Simulation summary

harmonic transition-state theory on RPBE//rev-vdW-DF2 predicts that breakdown of CH$_3$OH already adsorbed on rhodium (100) into CH$_3$* and OH* has a log10 of the forward rate coefficient in s⁻¹ at 200 °C of -3.7, a log10 of the forward rate coefficient in s⁻¹ at 300 °C of -0.9, a log10 of the forward rate coefficient in s⁻¹ at 400 °C of 1.1, a log10 of the reverse rate constant in s⁻¹ at 300 °C, per site at unit coverages of -3.7 and a log10 of the probability of reaction per surface impingement from the gas at 300 °C of -16.4.
r2SCAN predicts that Ga on N's site in TaN (P-6m2) (rich limits set by the pure elements or spontaneous vacancies, ignoring other compounds) (remark: not checked against measurements; may not be converged with the cell's size) has a dissolution energy of Ga from bulk Ga (Ta-rich) of 5.96 eV and a dissolution energy of Ga from bulk Ga (N-rich) of 8.61 eV.
PBEsol on HSE06 geometries predicts that a fluorine substitutional on oxygen adjacent to a nitrogen substitutional on oxygen (F$_{\mathrm{O}}$–N$_{\mathrm{O}}$) in rutile GeO$_2$ (#136) (charge +1, spin 1/2, about C2v symmetry, nucleus: O with 3 Ge at 1.89 to 1.90 Å, 2.65 Å from the atom with the most spin, mean of 4 alike) has an a$_{iso}$(¹⁷O) of -4.79 MHz, an anisotropic part b of the ¹⁷O hyperfine interaction (A∥ = a$_{iso}$ + 2b) of -5.32 MHz, a ¹⁷O quadrupole coupling constant of 7.53 MHz and a net unpaired spin inside the atomic Voronoi polyhedron of 0.030 electrons.
r2SCAN with semicore states predicts that an In atom (bonded to 5 O at 2.06 to 2.28 Å) in amorphous indium gallium zinc oxide with an atomic ratio of In:Ga:Zn = 2:1:3 (defect-free, melt-quenched sample 4) (remark: such values missed their lab check, which had only other elements; a learned potential made the glass) has a nuclear quadrupole interaction constant C_Q(¹¹⁵In) of -146 MHz.
LAK on r2SCAN geometries predicts that an O atom (bonded to 2 Ga and 1 Zn at 1.84 to 1.95 Å) in amorphous gallium-zinc oxide (1:5 Ga:Zn) (defect-free, melt-quenched sample 7) (remark: such values missed their lab check; a learned potential made the glass; the sign means little, as η is near 1) has a C_Q(¹⁷O) of -4.52 MHz.
PW6B95-D3(BJ)//ωB97X-D3(BJ) predicts that gas-phase CH$_4$ activation by RhH(PF$_3$)$_3$ through oxidative addition to yield RhH$_2$(CH$_3$)(PF$_3$)$_3$ (remark: the same calculation in ωB97M-V missed its lab check on activation energies) has an enthalpy of activation at 298 K (singlet pathway, from separated reactants) of 99.0 kJ/mol.
r2SCAN gives yttrium diffusion by exchange with a vacancy in Re (#194) (on the Re sublattice, in a pair with one Re vacancy) a q$_{Bader}$(Y) at the transition state of 1.44 e, a magnetic moment of Y at the transition state of 0 μ_B, a saddle-point relaxation volume of 6.2 Å3 and a shortest Y–Re separation in the transition-state geometry of 2.73 Å.
ωB97M-V/SMD//B3LYP-D4 predicts that the first intermediate in the dissolution of SiO$_2$ in water, hydrolysing the Si-O bond of the cluster model Si(OH)$_2$F-OSiH$_3$ (1 further explicit water, in pure water, associative path; at this point: adduct) has a Si-O WBO (bond to leaving group) of 0.68, an intrinsic atomic orbital (IAO) charge on the Si center of 1.93 e and an IAO partial charge of the leaving oxygen atom of -1.03 e.
rev-vdW-DF2 gives subsurface interstitial F under the stepped Ir(211) surface (1.4 F atoms/nm², most stable site up to 2.15 Å deep) (remark: this method missed its lab check on pure metals; a host atom moved far off its site; metastable, as a structure with a displaced host atom lies lower) an absorption energy of fluorine with respect to gaseous HF minus half a molecule of H$_2$ (negative values are exothermic) of 4.61 eV and an energy with respect to surface-adsorbed F of 5.05 eV.
transition-state theory on r2SCAN+rVV10 gives the etch step (*O)3SiF + Cl2(g) → (*O)2SiClF + *OCl (Cl2 breaking the Si-O back bond) on amorphous SiO$_2$ surface with an F coverage of 4.1 nm⁻² (initial first coordination shell of one Si: F at 1.56 Å and O at 1.61, 1.62, 1.63 Å, in-plane cell area 1.45 nm²) (remark: this method missed its lab check on barriers; a lower path may exist; a spin crossing wasn't calculated; one patch of a glass that a learned potential made; one site of one small amorphous model; the surface is metastable, as it has a lower form) a log10 of the pseudo-first-order rate constant in s⁻¹ per free site, from the gas at 1 Torr and 25 °C of -48.4, a log10 of the pseudo-first-order rate constant in s⁻¹ per free site, from the gas at 1 Torr and 250 °C of -26.7, a log10 of the pseudo-first-order rate constant in s⁻¹ per free site, from the gas at 1 Torr and 600 °C of -14.9, a base-10 logarithm of the forward rate constant in s⁻¹ at 25 °C, with the adsorbed state as the initial state of -44.1, a base-10 logarithm of the forward rate constant in s⁻¹ at 250 °C, with the adsorbed state as the initial state of -20.1 and a base-10 logarithm of the forward rate constant in s⁻¹ at 600 °C, with the adsorbed state as the initial state of -7.2.
HSE06 on r2SCAN geometries gives a Ga atom (bonded to 4 O; 1.89 Å from the defect) at an O vacancy (charge +2; the missing O was bonded to 1 In, 1 Ga and 2 Zn; nearest metals Ga at 1.9 Å, Zn at 2.3 Å, Zn at 2.3 Å, In at 2.8 Å and Zn at 3.4 Å) in amorphous indium gallium zinc oxide with an atomic ratio of In:Ga:Zn = 1:3:2 (remark: such values missed their lab check; a learned potential made the glass) a C_Q (e²qQ/h) of ⁷¹Ga of 32.3 MHz.
rev-vdW-DF2 with HSE06 band edges gives a palladium substitutional on yttrium (Pd$_{\mathrm{Y}}$) in Al$_3$YN$_4$ (#8) (ordered structure, atoms exchanged with the bulk elements) (remark: not checked against measurements) an E$_{form}$ (E$_F$ at midgap) of 5.40 eV and a defect charge state q (E$_F$ at midgap) of 0.00 e.
RPBE on r2SCAN geometries predicts that the recoil ejection of MoO from the surface of monolayer of MoS$_2$ with S replaced by O at 0.7 per nm² (collective kick of the MoO unit (shared ligands in) along the surface normal, outward, 5 Mo–S and 2 O–Mo bonds to the surface, Mo at −1.63 Å relative to the highest atom, 1.40 nm² cell, 0 K) (remark: not checked against measurements) has a frozen-geometry removal energy E$_{rem}$ of neutral MoO of 13.90 eV.
r2SCAN molecular dynamics predicts that one impact of a neutral 50 eV Ar atom on hydroxylated α-Al$_2$O$_3$(0001) with bridging OH at 15.3 per nm² (0° incidence, line of flight 1.44 Å from H located 0.8 Å above the top and 0.95 Å from O located at the top, surface temperature 0 K, depths relative to the host's highest atom, below positive) (remark: one trajectory, not a mean) has a nearest-neighbor distance of the projectile at t = 0.8 fs of 2.98 Å, a nearest-neighbor distance of the projectile at t = 5 fs of 2.43 Å, a nearest-neighbor distance of the projectile at t = 9.2 fs of 1.97 Å, a nearest-neighbor distance of the projectile at t = 13.4 fs of 1.75 Å, a nearest-neighbor distance of the projectile at t = 17.8 fs of 1.57 Å and a nearest-neighbor distance of the projectile at t = 18.7 fs of 1.58 Å.
r2SCAN+rVV10 predicts that single Ca atom on free-standing monolayer 1H-WS$_2$ with one S of the top layer substituted by O (relaxed adsorption configuration, approached from below) has a Bader charge of Ca of 1.05 e and a nearest-neighbour Ca–S distance of 2.77 Å.
harmonic transition-state theory on optB88-vdW//rev-vdW-DF2 predicts that the loss of one H atom from adsorbed CHCHCHCHCH to the Al/Ru-terminated RuAl(110) surface, leaving CHCHCHCHC* and H* (remark: the same calculation in rev-vdW-DF2 missed its lab check on barriers) has a log10 of the forward rate coefficient in s⁻¹ at 200 °C of 13.0, a log10 of the forward rate coefficient in s⁻¹ at 300 °C of 13.1, a log10 of the forward rate coefficient in s⁻¹ at 400 °C of 13.1 and a log10 of the reverse rate constant in s⁻¹ at 300 °C, per site at unit coverages of 6.3.
CCSD(T)//ωB97X-D3(BJ) predicts that the gas-phase dissociative ionization e⁻ + LaCl3(SMe2) → LaCl2(SMe2)⁺ + Cl + 2 e⁻ (remark: not checked against measurements) has a thermodynamic threshold energy at 0 K of 10.62 eV.
LDA predicts that Hf$_{0.5}$Zr$_{0.5}$O$_2$ in the monoclinic P21/c phase, La substituting on 6.25% of cation sites and Cl on 3.12% of anion sites (no applied stress, one SQS realization with cell contents Hf$_{15}$Zr$_{15}$La$_2$O$_{62}$Cl$_2$) (remark: not checked against measurements) has a minimum pseudocubic lattice parameter of 5.109 Å, a second-longest pseudocubic lattice parameter of 5.225 Å and a largest pseudocubic lattice parameter of 5.248 Å.
PBEsol on HSE06 geometries predicts that an O vacancy (charge +2; 2.5 Å into the amorphous SiO2 from the interface at the C face (000-1) of 4H-SiC; nearest its centre are Si at 2.1 Å, O at 2.2 Å and O at 2.6 Å) in a stack of SiO2 on the polar faces of 4H-SiC (remark: atoms' shifts narrowly missed their lab check; one small model of the interface; atoms move off their sites) has an initial-state shift in the 1s binding energy of one oxygen atom caused by the defect centered 3.0 Å away of 1.99 eV, an initial-state shift in the 1s binding energy of one oxygen atom caused by the defect centered 3.1 Å away of 0.97 eV, an initial-state shift in the 1s binding energy of one oxygen atom caused by the defect centered 3.2 Å away of 0.82 eV, an initial-state shift in the 1s binding energy of one carbon atom caused by the defect centered 3.2 Å away of 1.27 eV, an initial-state shift in the 2p binding energy of one silicon atom caused by the defect centered 3.3 Å away of 0.90 eV and an initial-state shift in the 1s binding energy of one oxygen atom caused by the defect centered 3.3 Å away of 1.42 eV.
PBE0-D3(BJ)//ωB97X-D3(BJ) predicts that gaseous ZnCl2 (name: zinc dichloride) (remark: not checked against measurements; this method's vertical and adiabatic electronic energies are in an impossible order, so at least one is poor) has a first adiabatic ionization energy of 11.44 eV.
r2SCAN+rVV10 on rescaled r2SCAN geometries gives a boron interstitial defect (B$_{\mathrm{i}}$) in NbSi$_2$ (#180) (p(B$_2$H$_6$) = p(H$_2$) = 1 bar, assuming no compound formation) (remark: not checked against measurements) a log₁₀ solubility of B (B/host atomic ratio) at 100 °C of -5.8.
r2SCAN ΔSCF gives a metal with a share of the trapped electrons at an O vacancy holding one H (charge -1; with two electrons trapped on metals) in amorphous indium gallium zinc oxide with an atomic ratio of In:Ga:Zn = 2:1:2 (remark: not checked against measurements; a learned potential made the glass; most sites may ionize in a larger cell; some sites aren't minima in HSE06; some sites include a lasting rearrangement of the glass; most sites are probably less stable than at charge +1) a dispersion (1 s.d.) of gallium 2p core-level shifts among the 8 such sites occupied by gallium of 0.13 eV and a dispersion (1 s.d.) of indium 3d core-level shifts among the 28 such sites occupied by indium of 0.21 eV.
HSE06 predicts that a silver substitutional on hafnium (Ag$_{\mathrm{Hf}}$) in monoclinic HfO$_2$ (charge 0, spin 1/2, about C1 symmetry, nucleus: O with 2 Hf at 2.07 to 2.10 Å and 1 O at 2.36 Å, with the most spin) has a ¹⁷O A-tensor eigenvalue of smallest magnitude of 72.0 MHz, a ¹⁷O principal hyperfine coupling constant (middle by magnitude) of 74.1 MHz, a ¹⁷O A-tensor eigenvalue of largest magnitude of -282 MHz and a core-polarization contribution to the ¹⁷O isotropic hyperfine coupling constant of 102 MHz.
HSE06 on r2SCAN+rVV10 geometries predicts that polar orthorhombic (Pca21) ZrO2 with uncompensated vacancies on 1.56% of the O sites ((001) film at +2% biaxial strain, Zr32O63 cell, uniform polarization reversal with the polar and spacer layers swapping roles) has a calculated band-gap energy (at the transition state) of 2.1 eV.